First-principles data

Formula; Space group; System; Method; Remark; Result
(1 1 0) SnIn2Br2I2 surface; C2/m; t_film = 12.4 Å; rMS-RPBEl; doubtful: it includes the strain energy of another functional's geometry; surface energy σ 0.02 J/m2
(0 1 0) Ir2YB2 surface; Fddd; t_film = 6.9 Å; DFT-PBEsol; -; calculated VBM–CBM gap 0.00 eV